compound; space group; case; functional; remark; result
Al2Zr5C2N; R-3m, #166; -; PET-OMat-S (machine-learned potential); -; volume 16 Å³ per atom
zinc aluminum boride (ZnAl2B6); P6_3/mmc, #194; -; LDA; doubtful: it includes the strain energy of another functional's geometry; energy relative to the P6/mmm order with 50% unlike pairs 4.797 meV/atom
ordered Sr0.5Ca0.5Ti2O5; P1, #1; -1% biaxial strain in the (100) plane; PBEsol; -; "energy relative to the unstrained cell 1.728 meV/atom; mean in-plane stress, positive in tension -1.901 GPa"
MnAg7; I4/mmm; -; SevenNet-0 (machine-learned potential); doubtful; "shear modulus (Hill average) 17.60 GPa; Young's modulus (Hill average) 49.62 GPa; Poisson's ratio (Hill average) 0.410; longitudinal speed of sound in a polycrystal 3.485 km/s; transverse speed of sound in a polycrystal 1.362 km/s; elastic Debye temperature 176.3 K"